Simulation summary

* gas-phase dissociation Mg(EtCp)2⁺ → Mg(EtCp)⁺ + EtCp: ωB97M-V//ωB97X-D3(BJ) (remark: not checked against measurements) dissociation energy at 0 K 2.23 eV
* the gas-phase dissociation NHtBu⁺ (rearranged) → NtBu + H⁺, parent molecule: tert-butylaminyl radical: ωB97M-V//ωB97X-D3(BJ) (remark: not checked against measurements) dissociation energy at 0 K 12.18 eV
* gas-phase dissociation SiH2(py)⁺ → SiH2⁺ + pyridine, py: pyridine: ωB97M-V//ωB97X-D3(BJ) (remark: not checked against measurements) dissociation energy at 0 K 3.83 eV
* gas-phase dissociation 2-C5F8⁺ → C2F5⁺ + CF3CC, parent molecule: octafluoro-2-pentyne: ωB97M-V//ωB97X-D3(BJ) (remark: not checked against measurements) dissociation energy at 0 K 2.84 eV
* gas-phase dissociation ZnEt(NEt2)⁻ → Zn(NEt2)⁻ + C2H5: ωB97M-V//ωB97X-D3(BJ) (remark: not checked against measurements; the ion is at best metastable) dissociation energy at 0 K 1.28 eV
* GeH3(SH)⁺ → SH⁺ + GeH3 (gas phase): ωB97M-V//ωB97X-D3(BJ) (remark: not checked against measurements) dissociation energy at 0 K 4.25 eV
* the gas-phase dissociation SiMe3(NH2)⁺ → SiMe3⁺ + NH2: ωB97M-V//ωB97X-D3(BJ) (remark: not checked against measurements) dissociation energy at 0 K 2.00 eV
* the gas-phase dissociation Mg(NHMe)2⁻ → Mg(NHMe) + NHMe⁻: ωB97M-V//ωB97X-D3(BJ) (remark: not checked against measurements) dissociation energy at 0 K 3.00 eV